Calculated properties

Q: What does r²SCAN give for orthorhombic Ni$_{5}$LaSi$_{2}$ (Immm)?
A: The bulk modulus B is 145 GPa.

Q: What does r²SCAN give for hexagonal GaNi$_{3}$Nb$_{2}$ (P6$_{3}$/mmc)?
A: The V$_{zz}$ at the Nb nucleus is -0.89 ×10²¹ V/m², the Nb quadrupolar asymmetry parameter η$_{Q}$ is 0.00, the magnitude of e²qQ/h at the Nb site is 6.88 MHz, the highest pure quadrupole resonance frequency of niobium is 1.15 MHz, the V$_{zz}$ at the Ni nucleus is -1.03 ×10²¹ V/m² and the Ni quadrupolar asymmetry parameter η$_{Q}$ is 0.62.

Task: estimate the r²SCAN+rVV10 result for monoclinic IrPt$_{2}$O$_{6}$ (C2/m).
Answer: elastic tensor component C$_{11}$ 164 GPa, elastic tensor component C$_{12}$ 90.9 GPa, elastic tensor component C$_{13}$ 113 GPa, elastic tensor component C$_{22}$ 387 GPa, elastic tensor component C$_{23}$ 74.8 GPa and elastic tensor component C$_{33}$ 144 GPa

Task: estimate the r²SCAN result for Y6P2SeS3 (C2/m).
Answer: nearest-neighbour Y–P distance 2.74 angstrom, nearest-neighbour Y–S distance 2.74 angstrom and nearest-neighbour Y–Se distance 2.88 angstrom

Task: estimate the r²SCAN shifted to the HSE06 gap + SOC result for tetragonal HgCs$_{2}$I$_{2}$F$_{2}$ (I4/mmm).
Answer: long-wavelength index of refraction 1.89, high-frequency dielectric constant ε$_{∞}$ 3.58, refractive index at 589 nm 1.96, birefringence Δn at long wavelengths 0.272, birefringence value (Δn) at λ = 589 nm 0.335 and Abbe number (ν$_{d}$) 17

Q: What does r²SCAN give for rhombohedral Zn$_{3}$CuMg$_{2}$ (R$\bar{3}$m)?
A: The L* is 89, the CIELAB a* (+ red, − green) is 2, the CIELAB b* is -2 and the CIE 1976 a,b chroma is 2.

Task: estimate the r²SCAN result for orthorhombic In$_{3}$Cu$_{3}$Y$_{2}$Gd (Amm2).
Answer: nearest-neighbour Cu–In distance 2.72 angstrom, nearest-neighbour Y–Cu distance 2.98 angstrom and nearest-neighbour Gd–Cu distance 2.99 angstrom

Task: estimate the r²SCAN result for cubic AgTi$_{3}$C (Pm$\bar{3}$m).
Answer: plasma frequency 2.77 eV, root mean square (RMS) electron velocity on the Fermi surface 3.07 ×10⁵ m/s and λ × ρ$_{0}$ 21.1 ×10⁻¹⁶ Ω m²

Task: estimate the r²SCAN+rVV10 result for rhombohedral AuK$_{2}$Cs$_{3}$As$_{2}$ (R$\bar{3}$m).
Answer: energy separation ΔE to the next valence band 0.00 eV

Task: estimate the r²SCAN+U+rVV10 result for RbCo2SbCl8 (R-3).
Answer: hole effective mass in the ab plane 7.4 mₑ and hole eff. mass (c direction) 9.1 mₑ

Task: estimate the r²SCAN result for zinc metagermanate ilmenite.
Answer: pressure coefficient of the band gap dE_g/dP 41.9 meV/GPa, computed change in band gap per unit volumetric strain -8.00 eV, computed derivative of the smallest direct gap with respect to ln V -8.10 eV and B 191 GPa

Q: What does r²SCAN+U give for trigonal ScCoAgF$_{6}$ (P$\bar{3}$1c)?
A: The depth of the other spin channel's band edge below the valence band maximum is 0.06 eV and the absolute difference between majority- and minority-spin CBM energies is 0.12 eV.

Q: What does r²SCAN give for CoNi (P-3m1)?
A: The occupation n_3d per Co atom is 7.8, the Co 3d-band center vs. E$_{F}$ (occupied states) is -2.86 eV, the occupation n_3d per Ni atom is 8.8 and the Ni 3d-band center vs. E$_{F}$ (occupied states) is -2.43 eV.

Task: estimate the r²SCAN + SOC result for orthorhombic CsNH$_{2}$SO$_{3}$ (cesium sulfamate) (Pnma).
Answer: spin-orbit-induced spin splitting in the valence band 0.00 meV, valence-band linear Rashba/Dresselhaus spin-splitting coefficient 0.00 eV Å, SOC-induced conduction-band spin splitting 0.00 meV and linear spin-splitting coefficient of the conduction band 0.00 eV Å

Task: estimate the r²SCAN result for Ca6AgAl (I4/mmm).
Answer: ε$_{2}$ at 0.5 eV excluding the intraband (Drude) term 71, ε$_{2}$ at 0.75 eV excluding the intraband (Drude) term 35, ε$_{2}$ at 1 eV excluding the intraband (Drude) term 21, ε$_{2}$ at 1.25 eV excluding the intraband (Drude) term 21, ε$_{2}$ at 1.5 eV excluding the intraband (Drude) term 9.2 and ε$_{2}$ at 2 eV excluding the intraband (Drude) term 4.2

Task: estimate the r²SCAN shifted to the HSE06 gap result for FrP3O8 (P-3).
Answer: direct absorption edge (α = 1 μm⁻¹) 7.72 eV, computed absorption edge offset above E$_{g}$ 0.81 eV, direct absorption edge (α = 10 μm⁻¹) 8.10 eV, 589 nm absorption coefficient due to k-conserving transitions 0.00 per μm and photovoltaic efficiency limit of a 0.5 μm film from direct optical transitions 0.0 %

Q: What does r²SCAN + SOC give for orthorhombic CsSnF$_{3}$ (cesium tin fluoride) (Pnma)?
A: The spin-orbit-induced spin splitting in the valence band is 0.00 meV, the valence-band linear Rashba/Dresselhaus spin-splitting coefficient is 0.00 eV Å, the SOC-induced conduction-band spin splitting is 0.00 meV and the linear spin-splitting coefficient of the conduction band is 0.00 eV Å.

Q: What does r²SCAN give for Na5Ti2Si2O9(PO4) (P-1)?
A: The pressure coefficient of the band gap dE_g/dP is 17.7 meV/GPa, the computed change in band gap per unit volumetric strain is -1.60 eV, the computed derivative of the smallest direct gap with respect to ln V is -1.37 eV and the B is 90.5 GPa.

Task: estimate the r²SCAN result for tetragonal Y$_{2}$AsSe (P4/mmm).
Answer: dip position in the reflection spectrum 690 nm and reflectivity at the dip 11 %

Q: What does r²SCAN+rVV10 give for orthorhombic PdLa$_{5}$Te$_{2}$ (Pbam)?
A: The nearest-neighbour La–Pd distance is 2.87 angstrom and the nearest-neighbour La–Te distance is 3.32 angstrom.

Task: estimate the r²SCAN result for orthorhombic In$_{2}$RhSc$_{3}$ (Cmmm).
Answer: occupation n_5p per In atom 2.5 and In 5p-band center vs. E$_{F}$ (occupied states) -2.65 eV

Q: What does r²SCAN+rVV10 give for orthorhombic C$_{2}$H$_{3}$N$_{5}$O$_{2}$ (P2$_{1}$2$_{1}$2$_{1}$)?
A: The m*$_{h}$,a is 7.7 mₑ, the hole eff. mass (c direction) is 8.2 mₑ and the hole mass along the b-axis is 20 mₑ.

Q: What does r²SCAN give for hexagonal Sn$_{2}$Pd$_{6}$Ge (P$\bar{6}$2m)?
A: The real part of the dielectric function at 633 nm is 3.0 and the imaginary part of the dielectric function at 633 nm is 27.

Task: estimate the r²SCAN result for monoclinic Pt$_{2}$Ir$_{2}$Rh$_{4}$W (C2/m).
Answer: bulk modulus B 298 GPa

Q: What does r²SCAN give for the 119Sn Mössbauer spectrum of Ba2Rh3IrSn4 (P-4m2)?
A: The site-averaged isomer shift δ$_{IS}$ (CaSnO$_{3}$ or SnO$_{2}$ reference) is 1.80 mm/s.

Q: What does r²SCAN+U shifted to the HSE06 gap give for Cs2CeCo2O6 (R-3m)?
A: The long-wavelength index of refraction is 1.98, the high-frequency dielectric constant ε$_{∞}$ is 3.92, the refractive index at 589 nm is 2.07, the birefringence Δn at long wavelengths is 0.266, the birefringence value (Δn) at λ = 589 nm is 0.331 and the Abbe number (ν$_{d}$) is 13.

Q: What does r²SCAN give for orthorhombic ZnHf$_{4}$N$_{2}$ (Cmcm)?
A: The ρλ along the worst axis is 34.5 ×10⁻¹⁶ Ω m².

Task: estimate the r²SCAN result for tetragonal AlCu$_{2}$Y$_{3}$ (P4/mmm).
Answer: magnitude of e²qQ/h at the Al site 4.23 MHz and highest pure quadrupole resonance frequency of aluminum 1.27 MHz

Task: estimate the r²SCAN result for orthorhombic AuNiY$_{2}$ (Amm2).
Answer: average Bader charge of Y 1.61 e, average Bader charge of Ni -1.38 e and average Bader charge of Au -1.85 e

Q: What does r²SCAN give for hexagonal SnInSc$_{4}$N$_{2}$ (P$\bar{6}$m2)?
A: The ρλ along the worst axis is 75.9 ×10⁻¹⁶ Ω m².

Q: What does r²SCAN+rVV10 give for PuBr2F4 (P-1)?
A: The nearest-neighbour Pu–F distance is 2.24 angstrom and the nearest-neighbour Br–Br distance is 2.28 angstrom.

Task: estimate the r²SCAN result for CaZnZr2N4 (Cmcm).
Answer: bulk-to-shear modulus ratio 1.60, P-wave velocity V$_{P}$ 7.34 km s⁻¹, transverse elastic wave velocity v$_{t}$ 4.28 km s⁻¹, average sound velocity 4.75 km s⁻¹, Debye temperature θ$_{D}$ 605 K and minimum phonon thermal conductivity 1.6 W/(m·K)